Compound, Space group, System, Theory, Result
Ba4SbTe2Br, I4/mmm, "(100) surface, 10.3 Å film", r2SCAN, IP 3.3 eV
ScMnRh2, "Fm-3m, No. 225", -, PBEsol+SOC, magnetic moment 1.1 μB/atom
YMnGe, P4/nmm, "(101) surface, 10.3 Å film", HSE06, magnetic moment 1.1 μB/atom
IrGe4 (001) surface, "Ccce, No. 68", 8.5 Å thick film, r2SCAN, density of states N(E) averaged over approximately EF ± 0.2 eV 0.455 states/eV per atom
B2 CoSi, -, "niobium incorporated on the cobalt sublattice, Nb doping level: 12.5%", PBEsol, density of states N(E) averaged over approximately EF ± 0.4 eV 0.748 states/eV per atom; spin polarization around the Fermi energy -11.67 %
La3ZnIn2 (10-10) surface, "P-3m1, No. 164", 9.4 Å thick film, HISS, theoretical band gap 0.0 eV
KCrS2, P-3m1, "(10-10) surface, 12.4 Å film", r2SCAN+SOC, maximum local spin moment 3.093 μB; highest atom-resolved orbital moment mL in absolute value 0.019 μB
Ge2Si (001) surface, "P2_1, No. 4", "H-passivated thin film, t = 11.7 Å", TPSS, electron affinity χ 3.6 eV